compound & symmetry & case & method & result \\
\hline
As4 Ba4 Si1 & P$\bar{4}$3n & - & r2SCAN+rVV10 & calculated density 4.92 g cm⁻³; decomposition energy (negative if stable) -31 meV per atom; cohesive energy E$_{c}$ 4.12 eV atom⁻¹ \\
Ge1 Li1 O4 Sc1 & Pnma & - & r2SCAN+rVV10 & calculated density 3.99 g cm⁻³; decomposition energy (negative if stable) 22 meV per atom; cohesive energy E$_{c}$ 5.76 eV atom⁻¹ \\
C36 N1 Nb6 Zr30 & Cm & spin-restricted & r²SCAN & calculated density 6.71 g cm⁻³; cohesive energy E$_{c}$ 7.61 eV atom⁻¹; total density of states (TDOS) at E$_{F}$ 0.202 per eV per atom \\
Al2 La3 Pd6 & Im$\bar{3}$m & - & r²SCAN & calculated density 8.13 g cm⁻³; decomposition energy (negative if stable) 35 meV per atom; cohesive energy E$_{c}$ 4.83 eV atom⁻¹; total density of states (TDOS) at E$_{F}$ 0.38 per eV per atom \\